Computed values

Calculations on F replacing O (F<sub>O</sub>) in NbScO<sub>4</sub> (Pnc2) (site 4c at 0.19 0.21 0.29) with hybrid DFT (HSE06) (remark: further charges may be stable) yield a transition level above valence band (+1/0) of 4.09 eV and a transition level below conduction band (+1/0) of 0.83 eV.

Calculations on a Mg-site vacancy (V<sub>Mg</sub>) in Sn<sub>2</sub>Mg<sub>2</sub>As<sub>3</sub>P (C2) with r2SCAN+rVV10 with HSE06 band edges yield a transition level above valence band (+2/+1) of 0.26 eV, a transition level below conduction band (+2/+1) of 1.23 eV, a transition level above valence band (+1/0) of 0.55 eV, a transition level below conduction band (+1/0) of 0.94 eV, a transition level above valence band (0/-2) of 0.69 eV and a transition level below conduction band (0/-2) of 0.79 eV.

Calculations on a H interstitial defect (H<sub>i</sub>) in PdF<sub>4</sub> (Fdd2) with r2SCAN with HSE06 band edges yield a transition level above valence band (+1/0) of 1.46 eV and a transition level below conduction band (+1/0) of 1.52 eV.

With r2SCAN with HSE06 band edges, we obtain for Mg on Cu's site in Cu2Al2SeS3 (C2) a transition level above valence band (+1/-1) of 2.40 eV and a transition level below conduction band (+1/-1) of 0.46 eV.

With PBE0, we obtain for the Al–B complex (Al<sub>B</sub>–B<sub>N</sub>) in h-BN a transition level above valence band (+2/+1) of 1.26 eV, a transition level above valence band (+1/0) of 2.00 eV, a transition level above valence band (0/-1) of 3.83 eV and a transition level above valence band (-1/-2) of 5.11 eV.

With hybrid DFT (HSE06), we obtain for Si replacing Sb (Si<sub>Sb</sub>) in Ba<sub>4</sub>NaSb<sub>3</sub>O<sub>12</sub> (Im-3m) (remark: further charges may be stable) a transition level above valence band (+1/-1) of 1.09 eV and a transition level below conduction band (+1/-1) of 2.49 eV.

Calculations on Mg replacing Cu (Mg<sub>Cu</sub>) in AlCdCuTe<sub>3</sub> (Cm) with r2SCAN+rVV10 with HSE06 band edges yield a transition level above valence band (+1/0) of 1.49 eV and a transition level below conduction band (+1/0) of 0.02 eV.

Calculations on O replacing P (O<sub>P</sub>) in In<sub>8</sub>As<sub>7</sub>P (F-43m) with hybrid DFT (HSE06) (remark: further charges may be stable) yield a transition level above valence band (+1/0) of 0.53 eV and a transition level below conduction band (+1/0) of 0.00 eV.

Calculations on Ga vacancy in zinc-blende GaSb (F-43m) with DFT (r2SCAN) yield a transition level above valence band (-2/-3) of 0.32 eV.

With hybrid DFT (HSE06), we obtain for Pm replacing Cd (Pm<sub>Cd</sub>) in ZnCdSe<sub>2</sub> (Pmn2<sub>1</sub>) (remark: 4f levels left out) a transition level above valence band (+1/0) of 1.83 eV and a transition level below conduction band (+1/0) of 0.02 eV.

With DD-RSH-CAM, we obtain for a H interstitial defect (H<sub>i</sub>) in Zn<sub>4</sub>B<sub>6</sub>O<sub>13</sub> (I-43m) a transition level above valence band (+1/-1) of 5.68 eV and a transition level below conduction band (+1/-1) of 1.90 eV.

Calculations on P on N's site in Si2(CN2)N2 (Aea2) (site 8b at 0.03 0.09 0.06) with hybrid DFT (HSE06) yield a transition level above valence band (+2/+1) of 1.03 eV, a transition level below conduction band (+2/+1) of 4.76 eV, a transition level above valence band (+1/0) of 1.16 eV and a transition level below conduction band (+1/0) of 4.63 eV.

With r2SCAN with HSE06 band edges, we obtain for interstitial O in Rb2WO4 (C2/m) a transition level above valence band (+1/0) of 0.66 eV, a transition level below conduction band (+1/0) of 5.51 eV, a transition level above valence band (0/-1) of 3.32 eV, a transition level below conduction band (0/-1) of 2.86 eV, a transition level above valence band (-1/-2) of 4.89 eV and a transition level below conduction band (-1/-2) of 1.28 eV.

With DD-RSH-CAM, we obtain for interstitial Si in BaSi7N10 (Pc) a transition level above valence band (-2/-4) of 4.92 eV and a transition level below conduction band (-2/-4) of 1.39 eV.

Calculations on a Sn self-interstitial (Sn<sub>i</sub>) in half-Heusler SnAuSc (F-43m) with r2SCAN with HSE06 band edges (remark: further charges may be stable) yield a transition level above valence band (+2/+1) of 0.13 eV and a transition level below conduction band (+2/+1) of 0.18 eV.

With r2SCAN with HSE06 band edges, we obtain for B replacing C (B<sub>C</sub>) in antifluorite Mg<sub>2</sub>C a transition level above valence band (+2/+1) of 0.04 eV, a transition level below conduction band (+2/+1) of 1.36 eV, a transition level above valence band (+1/0) of 0.37 eV, a transition level below conduction band (+1/0) of 1.03 eV, a transition level above valence band (0/-1) of 0.75 eV and a transition level below conduction band (0/-1) of 0.65 eV.

With hybrid DFT (HSE06), we obtain for N on Te's site in tetradymite (Bi2Te2S) (R-3m) a transition level above valence band (0/-1) of 0.00 eV and a transition level below conduction band (0/-1) of 0.78 eV.

With hybrid DFT (HSE06), we obtain for Te on the Bi site (Te<sub>Bi</sub>) in skippenite (Bi<sub>2</sub>TeSe<sub>2</sub>) (R-3m) a transition level above valence band (+1/-1) of 0.78 eV and a transition level below conduction band (+1/-1) of 0.41 eV.

Calculations on the O–N complex (O<sub>N</sub>–N<sub>i</sub>) in wurtzite AlN with hybrid DFT (HSE06) (remark: the host may rearrange around O_N–N_i(+1)) yield a transition level above valence band (+1/0) of 1.75 eV and a transition level below conduction band (+1/0) of 3.85 eV.

With hybrid DFT (HSE06), we obtain for N replacing O (N<sub>O</sub>) in orthorhombic SnCaO<sub>3</sub> (site 8d at 0.2 0.55 0.7) a transition level above valence band (+3/+2) of 0.89 eV, a transition level below conduction band (+3/+2) of 3.30 eV, a transition level above valence band (+2/0) of 1.64 eV, a transition level below conduction band (+2/0) of 2.55 eV, a transition level above valence band (0/-1) of 2.57 eV and a transition level below conduction band (0/-1) of 1.62 eV.

With r2SCAN with HSE06 band edges, we obtain for an O-site vacancy (V<sub>O</sub>) in YOF (P2<sub>1</sub>/c) (remark: further charges may be stable) a transition level above valence band (-1/-2) of 6.29 eV and a transition level below conduction band (-1/-2) of 0.36 eV.

Calculations on F on O's site in Pb2(SO4)F2 (C2/c) (site 8f at 0.09 0.36 0.29) with hybrid DFT (HSE06) yield a transition level above valence band (+1/-1) of 2.44 eV and a transition level below conduction band (+1/-1) of 2.62 eV.

With r2SCAN+rVV10 with HSE06 band edges, we obtain for a Ga-site vacancy (V<sub>Ga</sub>) in Ga<sub>2</sub>Ag<sub>2</sub>TeSe<sub>3</sub> (C2) (remark: further charges may be stable) a transition level above valence band (+2/0) of 0.07 eV and a transition level below conduction band (+2/0) of 1.29 eV.

Calculations on O vacancy in Mg2(SeO3)F2 (Pnma) (site 4c at 0.16 0.25 0.1) with DD-RSH-CAM yield a transition level above valence band (+2/+1) of 3.02 eV, a transition level below conduction band (+2/+1) of 6.10 eV, a transition level above valence band (+1/0) of 4.04 eV and a transition level below conduction band (+1/0) of 5.09 eV.